crystal; space group; case; functional; remark; work function [eV]
Mn3Co3Si2(11-20) surface; R3m; 9.8 Å film; GGA-PBEsol; doubtful: the cells may be in different spin or electronic states, so their differences needn't come from the stated change; 4.85
HfPt2Cu; -; (100) film, about 8 Å thick ({110} on the underlying tetragonal axes), with Li for the outermost Cu; HSE; -; 4.20